When Y3O3(O2)2 in Cm is calculated with r2SCAN+rVV10 (remark: the magnetic order is undecided), the magnetic moment is 0.10 Bohr magnetons per atom. When tetragonal Ba<sub>2</sub>HfSe<sub>4</sub> in P4<sub>2</sub>/ncm is calculated with DFT-HSE06, the calculated energy gap is 1.38 eV. We ran DFT-r2SCAN on orthorhombic AlV<sub>2</sub>O<sub>4</sub> in Pmma and found that its area-weighted mean surface energy from the Wulff construction is 1.63 J/m2, its largest {hkl} Wulff area fraction is 32 %, its equilibrium morphology flatness is 1.13, its equilibrium crystal shape (ECS) elongation is 1.08, its degree of sphericity of the equilibrium crystal habit is 0.90 and its ΔE<sub>f</sub> (5 nm particle) is -2.661 eV per atom. When tetragonal Sr<sub>4</sub>BiSe<sub>2</sub>I in I4/mmm is calculated with HSEsol, the calculated energy gap is 1.43 eV. When D022 VNi<sub>3</sub> is calculated with DFT-r2SCAN, the enthalpy of formation is -0.22 eV per atom. We ran HSEsol on orthorhombic Na<sub>2</sub>AgAuO<sub>2</sub> in Fmmm and found that its calculated min. direct gap is 2.47 eV, its density is 6.34 g/cm3 and its energy relative to competing phases is 35 meV/atom. When monoclinic GaAsO<sub>4</sub> in P2/c is calculated with r2SCAN+rVV10, the electron DOS mass is 0.40 m_0, the m*<sub>DOS</sub>,h is 10.35 m_0, the smallest splitting between the lowest and next conduction bands near the conduction band minimum is 1.43 eV, the smallest principal value of the conduction-band effective mass tensor is 0.38 m_0, the heaviest principal electron mass is 0.43 m_0 and the magnitude of the exchange splitting of the conduction band edge is 0.00 eV. When the (111) face of tetragonal NbInAl<sub>2</sub> in I4/mmm is calculated with DFT-PBEsol, the surface energy is 1.55 J/m2.